Zr$_5$Ni$_4$Al (P4/m, No. 83) by EAM (force field) (remark: without LO-TO splitting) -> highest optical phonon frequency at Γ 280 cm-1
FePt2 (I41/amd), spins alternating (110) planes by DFT-PBEsol -> mean atomic volume 14.1 A^3/atom
KGeVCl$_6$ (C2, No. 5), spins up-up-down-down by DFT (r2SCAN) -> maximum local spin moment 2.030 μ_B
AgSn (Pm-3m, No. 221) by PBEsol+D3(BJ) (remark: doubtful: it includes the strain energy of another functional's geometry) -> formation energy per atom 0.08 eV/atom